Computed values

compound  space group  functional  result
tetragonal strontium platinum silver arsenide (Sr<sub>2</sub>Pt<sub>3</sub>AgAs<sub>4</sub>)  P-4m2  DFT (r2SCAN)  states at the Fermi level per eV per atom of its element (Sr 4d) 0.16; states at the Fermi level per eV per atom of its element (Pt 5d) 0.26; states at the Fermi level per eV per atom of its element (Ag 4d) 0.072; states at the Fermi level per eV per atom of its element (As 4s) 0.038; states at the Fermi level per eV per atom of its element (As 4p) 0.29
orthorhombic NiRu<sub>4</sub>Ir intermetallic  Amm2  DFT (r2SCAN)  states at the Fermi level per eV per atom of its element (Ni 3d) 0.77; states at the Fermi level per eV per atom of its element (Ru 4d) 0.81; states at the Fermi level per eV per atom of its element (Ir 5d) 0.61
monoclinic SrCuIn intermetallic  C2/m  DFT (r2SCAN)  states at the Fermi level per eV per atom of its element (Sr 4d) 0.54; states at the Fermi level per eV per atom of its element (Cu 3d) 0.098; states at the Fermi level per eV per atom of its element (In 5s) 0.054; states at the Fermi level per eV per atom of its element (In 5p) 0.74
Ca3Tl5  Cmcm  DFT (r2SCAN)  states at the Fermi level per eV per atom of its element (Ca 3d) 0.30; states at the Fermi level per eV per atom of its element (Tl 6s) 0.055; states at the Fermi level per eV per atom of its element (Tl 6p) 0.37
rhombohedral Pd<sub>3</sub>Pt<sub>2</sub>Cu<sub>6</sub> intermetallic  R-3m  DFT (r2SCAN)  states at the Fermi level per eV per atom of its element (Pd 4d) 0.63; states at the Fermi level per eV per atom of its element (Pt 5d) 0.47; states at the Fermi level per eV per atom of its element (Cu 3d) 0.11
La2Pd3Ga  Fmmm  DFT (r2SCAN)  states at the Fermi level per eV per atom of its element (La 5d) 0.78; states at the Fermi level per eV per atom of its element (La 4f) 0.090; states at the Fermi level per eV per atom of its element (Pd 4d) 0.20; states at the Fermi level per eV per atom of its element (Ga 4s) 0.044; states at the Fermi level per eV per atom of its element (Ga 4p) 0.77
Ta2NiRu5B2  P4/mbm  DFT (r2SCAN)  states at the Fermi level per eV per atom of its element (Ta 5d) 0.42; states at the Fermi level per eV per atom of its element (Ni 3d) 0.85; states at the Fermi level per eV per atom of its element (Ru 4d) 0.45; states at the Fermi level per eV per atom of its element (B 2p) 0.092
hexagonal silver copper fluoride (Ag<sub>5</sub>Cu<sub>3</sub>F<sub>12</sub>)  P-62m  r2SCAN+U  states at the Fermi level per eV per atom of its element (Ag 4d) 0.82; states at the Fermi level per eV per atom of its element (Cu 3d) 0.014; states at the Fermi level per eV per atom of its element (F 2p) 0.12
monoclinic iron palladium arsenide (Fe<sub>2</sub>Pd<sub>8</sub>As)  C2/m  DFT (r2SCAN)  states at the Fermi level per eV per atom of its element (Fe 3d) 0.81; states at the Fermi level per eV per atom of its element (Pd 4d) 0.32; states at the Fermi level per eV per atom of its element (As 4s) 0.069; states at the Fermi level per eV per atom of its element (As 4p) 0.49
tetragonal ScZr<sub>2</sub>Co<sub>2</sub> intermetallic  P4/mbm  DFT (r2SCAN)  states at the Fermi level per eV per atom of its element (Sc 3d) 0.88; states at the Fermi level per eV per atom of its element (Zr 4d) 0.88; states at the Fermi level per eV per atom of its element (Co 3d) 0.62
K3PaPu2S6  C2/m  r2SCAN+rVV10  states at the Fermi level per eV per atom of its element (Pa 6d) 0.30; states at the Fermi level per eV per atom of its element (Pa 5f) 0.73; states at the Fermi level per eV per atom of its element (Pu 6d) 0.18; states at the Fermi level per eV per atom of its element (Pu 5f) 2.83; states at the Fermi level per eV per atom of its element (S 3p) 0.024
orthorhombic CrO<sub>2</sub> (chromium dioxide)  Pnma  r2SCAN+U  states at the Fermi level per eV per atom of its element (Cr 3d) 0.20; states at the Fermi level per eV per atom of its element (O 2p) 0.10
tetragonal magnesium palladium silicide (MgPd<sub>7</sub>Si<sub>2</sub>)  I4/mmm  DFT (r2SCAN)  states at the Fermi level per eV per atom of its element (Pd 4d) 0.14; states at the Fermi level per eV per atom of its element (Si 3p) 0.26
monoclinic Eu<sub>2</sub>OCl<sub>3</sub>  C2/m  DFT (r2SCAN)  states at the Fermi level per eV per atom of its element (Eu 5d) 0.063; states at the Fermi level per eV per atom of its element (Eu 4f) 4.44; states at the Fermi level per eV per atom of its element (O 2p) 0.20; states at the Fermi level per eV per atom of its element (Cl 3p) 0.069
triclinic chromium rhodium sulfide (Cr<sub>3</sub>Rh<sub>3</sub>S<sub>8</sub>)  P-1  DFT (r2SCAN)  states at the Fermi level per eV per atom of its element (Cr 3d) 0.30; states at the Fermi level per eV per atom of its element (Rh 4d) 0.52; states at the Fermi level per eV per atom of its element (S 3p) 0.17
tetragonal TaPd<sub>8</sub> intermetallic  I4/mmm  DFT (r2SCAN)  states at the Fermi level per eV per atom of its element (Ta 5d) 0.32; states at the Fermi level per eV per atom of its element (Pd 4d) 0.56
hexagonal lanthanum iridium phosphide (LaIr<sub>2</sub>P)  P6<sub>2</sub>22  DFT (r2SCAN)  states at the Fermi level per eV per atom of its element (La 5d) 0.24; states at the Fermi level per eV per atom of its element (La 4f) 0.041; states at the Fermi level per eV per atom of its element (Ir 5d) 0.19; states at the Fermi level per eV per atom of its element (P 3p) 0.15
orthorhombic copper fluoride (Cu<sub>2</sub>F<sub>3</sub>)  Imm2  r2SCAN+U  states at the Fermi level per eV per atom of its element (Cu 3d) 0.91; states at the Fermi level per eV per atom of its element (F 2p) 0.11
orthorhombic Ba<sub>8</sub>IrPt<sub>2</sub>Au intermetallic  Cmmm  DFT (r2SCAN)  states at the Fermi level per eV per atom of its element (Ba 5d) 0.32; states at the Fermi level per eV per atom of its element (Ir 5d) 0.088; states at the Fermi level per eV per atom of its element (Pt 5d) 0.033; states at the Fermi level per eV per atom of its element (Au 5d) 0.010
monoclinic Y<sub>3</sub>Zn<sub>2</sub>Ga<sub>4</sub> intermetallic  C2/m  DFT (r2SCAN)  states at the Fermi level per eV per atom of its element (Y 4d) 0.88; states at the Fermi level per eV per atom of its element (Zn 3d) 0.017; states at the Fermi level per eV per atom of its element (Ga 4s) 0.013; states at the Fermi level per eV per atom of its element (Ga 4p) 0.29
trigonal V<sub>4</sub>Ir<sub>2</sub>CN  P-3m1  DFT (r2SCAN)  states at the Fermi level per eV per atom of its element (V 3d) 0.72; states at the Fermi level per eV per atom of its element (Ir 5d) 0.52; states at the Fermi level per eV per atom of its element (C 2p) 0.041; states at the Fermi level per eV per atom of its element (N 2p) 0.044
orthorhombic Sr<sub>2</sub>RhIrIn<sub>4</sub> intermetallic  Amm2  DFT (r2SCAN)  states at the Fermi level per eV per atom of its element (Sr 4d) 0.32; states at the Fermi level per eV per atom of its element (Rh 4d) 0.46; states at the Fermi level per eV per atom of its element (Ir 5d) 0.52; states at the Fermi level per eV per atom of its element (In 5s) 0.050; states at the Fermi level per eV per atom of its element (In 5p) 0.45
NiAuSn  Pnma  DFT (r2SCAN)  states at the Fermi level per eV per atom of its element (Ni 3d) 0.57; states at the Fermi level per eV per atom of its element (Au 5d) 0.098; states at the Fermi level per eV per atom of its element (Sn 5s) 0.075; states at the Fermi level per eV per atom of its element (Sn 5p) 0.38
monoclinic In<sub>5</sub>Ga<sub>2</sub>Sn<sub>5</sub> intermetallic  C2/m  DFT (r2SCAN)  states at the Fermi level per eV per atom of its element (In 5s) 0.13; states at the Fermi level per eV per atom of its element (In 5p) 0.28; states at the Fermi level per eV per atom of its element (Ga 4s) 0.11; states at the Fermi level per eV per atom of its element (Ga 4p) 0.31; states at the Fermi level per eV per atom of its element (Sn 5s) 0.072; states at the Fermi level per eV per atom of its element (Sn 5p) 0.44